Calculated properties

K2Rb2OBr2(001) (I4/mmm, No. 139), 8.6 Å film
functional: HSE06
VBM depth below vacuum: 3.38 eV